First-principles data

compound, space group, system, theory, result
Li3HTe, "Pm-3m, #221", -, r²SCAN, shear modulus 33 GPa; Young's modulus 75 GPa
Zn2InPSe2, "Imm2, #44", -, r²SCAN+rVV10, volume 23.5 Å³ per atom
ZnSn2Cl6, "P-1, #2", -, "r²SCAN with the gap of HSE06, with independent particles", film's extinction coefficient k at 193 nm 1.35; film's refractive index n at 193 nm 1.89
WBSe3, "P-3m1, #164", -, HSE06+D3, calculated least direct gap 2.25 eV; calculated band gap with spin-orbit coupling 1.39 eV; density 8.20 g/cm³; energy above competing phases 9 meV/atom
MoO(SO4), "P4/n, #85", "double counting: following, kelvin: 600", r²SCAN+DMFT at 600 K, "magnetic ions' share of the states at the poorer edge of the gap by DMFT, taken as 0 if there is no gap or a wide band sets it 33 %"
CsCuPTeSe2, "P2_1/c, #14", -, HSE, calculated band gap 2.08 eV
TiAl7, "P4/mmm, #123", -, r²SCAN, resistivity at 300 K of a square wire 8 nm wide in r2SCAN 26.0 μΩ cm
(OF2)(PF5)(F2), "P1, #1", -, r²SCAN+rVV10, density 2.31 g/cm³; cohesive energy 2.86 eV/atom